At the HSE06 ΔSCF on r2SCAN+rVV10 geometries level, a C atom (bonded to 3 H and C) of intact adsorbed acetic acid on clean (10-10)-oriented AlN surface (surface concentration Γ = 1.08 nm⁻²) (remark: not checked against measurements; at best metastable, as a reacted form is lower) shows a C 1s binding energy shift relative to C bonded to 3 H and C in gas-phase AcOH of -2.75 eV.
At the r2SCAN level, vacancy-mediated Rh diffusion in molybdenum (No. 229) (on the Mo sublattice, in a pair with one Mo vacancy) (remark: this method missed its lab check on differences between solutes) shows an intrinsic diffusion activation energy (equilibrium vacancies) of 3.88 eV and a diffusion activation energy at constant vacancy concentration of 0.77 eV.